crystal & case & functional & V 3d character of the orbital vacated on vertical ionization [%] & V 4s character of the orbital vacated on vertical ionization [%] & r_rms of the orbital vacated on vertical ionisation [Å] \\
\hline
gaseous V(NMe2)2 & name: bis(dimethylamido)vanadium & ωB97M-V//ωB97X-D3(BJ) & 64 & 30 & 1.4 \\